tungsten carbide (WC) [P-6m2], V_W–Br complex, Br next to 6 C and 2 W by r2SCAN → d_min(Br-C) 2.11 Å, d_min(Br-W) 2.65 Å, distance from Br to the nearest ideal W lattice site (vacant) 0.37 Å